We ran one-shot HSE06 on r2SCAN+rVV10 orbitals and geometries on an isolated slab with 8 metal-atom layers built from bulk P42/nmc Hf0.5Zr0.5O2 in the (100) orientation (orientation given for a 3.6 Å × 3.6 Å × 5.2 Å cell, alternating hafnium and zirconium planes, 1×2 lateral cell, bare surfaces) (remark: this method missed its lab check; it may have no barrier to the lower form; only metastable; the k-mesh can miss a band edge) and found that its bulk-referenced ionization potential on the side with the higher vacuum level is 7.82 eV and its ionization energy from the bulk VBM at the surface with the lower vacuum level is 7.44 eV.
When an isolated slab with 8 metal-atom layers built from bulk P42/nmc HfO2 in the (100) orientation (O exchanged for NH on both surfaces at 1 per 37 Å² each, indexed to lattice parameters 3.6, 3.6 and 5.2 Å) is calculated with r2SCAN+rVV10 (remark: not checked against measurements; it may have no barrier to the lower form; sensitive to the arrangement of H; only metastable; the k-mesh can miss a band edge), the E_vac − E_VBM averaged over both surfaces is 5.86 eV, the E_vac − E_CBM averaged over both faces is 1.57 eV and the calculated Eg (counting any surface states) is 4.30 eV.
We ran one-shot HSE06 on r2SCAN+rVV10 orbitals and geometries on a free-standing (101) film of 5 cation layers cut from tetragonal (P42/nmc) ZrO2 (indexed on a 3.6 × 3.6 × 5.2 Å cell, with 4 × (O replaced by NH) on each face per 45 Å² cell) (remark: not checked against measurements; sensitive to the arrangement of H; the k-mesh can miss a band edge) and found that its ionisation energy on the higher-vacuum-level side is 6.04 eV, its IE (lower-E_vac face) is 5.98 eV, its EA (higher-vacuum-level surface) is 1.03 eV and its electron affinity (EA) on the lower-vacuum-level side is 0.97 eV.
We ran r2SCAN+rVV10 on a free-standing (101) film of 6 cation layers cut from rutile (P42/mnm) TiO2 (2×1 cell, with 1 × (3 O replaced by 2 N) on each face per 50 Å² cell) (remark: the same calculation in HSE06 missed its lab check; the k-mesh can miss a band edge) and found that its ionisation energy from the bulk band edge (mean of both faces) is 7.40 eV.
When a free-standing (100) film of 6 cation layers cut from polar orthorhombic (Pca21) ZrO2 (polar axis c, 1×2 cell, bare, doped with 1 Ce for Zr per 51 Å² cell, dopants in the outermost cation layer) is calculated with r2SCAN+rVV10 (remark: not checked against measurements; the k-mesh can miss a band edge), the ionization potential (IP) at the face nearest the dopants is 7.39 eV, the ionisation energy of the far face is 7.58 eV, the electron affinity of the surface near the dopants is 5.27 eV, the far-side electron affinity is 5.47 eV and the calculated Eg (counting any surface states) is 2.11 eV.
We ran r2SCAN+rVV10 on a free-standing (11-20) La2O3 slab (hexagonal, P-3m1) comprising 8 cation layers (planes indexed using lattice constants 3.9, 3.9, 6.1 Å, after adsorption of 2 H2O on each face of the 41 Å² cell) (remark: the same calculation in HSE06 missed its lab check; sensitive to the arrangement of H; the k-mesh can miss a band edge) and found that its ionisation energy from the bulk band edge (mean of both faces) is 4.91 eV.
When a free-standing (-111) slab of monoclinic (P21/c) HfO2 with 6 cation layers (with 2 H2O taken up on each face, doped with 1 La for Hf and 1 interstitial H per 44 Å² cell, dopants in the second cation layer) is calculated with one-shot HSE06 on r2SCAN+rVV10 orbitals and geometries (remark: not checked against measurements; sensitive to the arrangement of H; the k-mesh can miss a band edge), the ionization potential (IP) at the face nearest the dopants is 7.05 eV, the ionisation energy of the far face is 7.30 eV, the electron affinity of the surface near the dopants is 1.23 eV, the far-side electron affinity is 1.48 eV and the calculated Eg (counting any surface states) is 5.82 eV.
We ran r2SCAN+rVV10 on a free-standing (001) slab of monoclinic (P21/c) HfO2 with 6 cation layers (p(2×1), clean surfaces, 2 substitutional Sc at Hf sites with 1 O vacancy per 53 Å² cell, dopants in the middle of the film) (remark: not checked against measurements; the k-mesh can miss a band edge) and found that its ionisation energy on the higher-vacuum-level side is 7.41 eV, its IE (lower-E_vac face) is 6.93 eV, its EA (higher-vacuum-level surface) is 3.84 eV, its electron affinity (EA) on the lower-vacuum-level side is 3.36 eV and its calculated Eg (counting any surface states) is 3.57 eV.
We ran r2SCAN+rVV10 on a vacuum-separated ZrO2 (100) slab containing 6 cation planes and constructed from the non-centrosymmetric orthorhombic structure (space group Pca2_1) (1×2 surface cell, polar axis c, bare, 1 Ta and 1 N replacing Zr and O respectively per 51 Å² cell, dopants one cation layer beneath the surface) (remark: not checked against measurements; the doped film is only metastable; the k-mesh can miss a band edge) and found that its ionization potential (IP) at the face nearest the dopants is 7.51 eV, its ionisation energy of the far face is 7.57 eV, its electron affinity of the surface near the dopants is 3.52 eV, its far-side electron affinity is 3.59 eV and its calculated Eg (counting any surface states) is 3.98 eV.